DFT results

Formula  Symmetry  Case  Theory  Result
Sc3SeS2  P63/mmc  (10-12) surface  DFT-PBEsol  workfunction 2.99 eV
Cu₂SnTe₃  No. 44  -  r2SCAN+rVV10  net magnetization 0.00 μ_B/atom
NiFeNbO₄F₂  No. 6  -  r2SCAN+U  ρ_calc 5.09 g/cm³; formation energy with respect to competing phases 34 meV per atom
Mn₅Ga₆  No. 12  -  DFT (r2SCAN)  atomic volume 15.0 Å^3/atom